DFT results

Task: estimate the r²SCAN result for CaBaAs$_2$O$_7$ (P$\bar{1}$).
Answer: abs(C$_Q$) for Ca 3.53 MHz and highest nuclear quadrupole resonance frequency of calcium 0.751 MHz

Task: estimate the r²SCAN result for Ba(IO$_3$)$_2$·H$_2$O (C2/c).
Answer: abs(C$_Q$) for H 0.256 MHz, highest nuclear quadrupole resonance frequency of hydrogen 0.200 MHz, zz component of the I electric-field-gradient tensor in its principal axis system -53.8 ×10²¹ V/m², η$_Q$(I) 0.08, abs(C$_Q$) for I 895 MHz and highest nuclear quadrupole resonance frequency of iodine 268 MHz

Q: What does r²SCAN give for Au2InBi (Pmmn)?
A: The abs(C$_Q$) for Bi is 139 MHz and the highest nuclear quadrupole resonance frequency of bismuth is 23.1 MHz.

Task: estimate the r²SCAN result for CuEuSF (P4/nmm).
Answer: abs(C$_Q$) for Cu 1.01 MHz, highest nuclear quadrupole resonance frequency of copper 0.507 MHz, zz component of the S electric-field-gradient tensor in its principal axis system 0.116 ×10²¹ V/m², η$_Q$(S) 0.00, abs(C$_Q$) for S 0.194 MHz and highest nuclear quadrupole resonance frequency of sulfur 0.097 MHz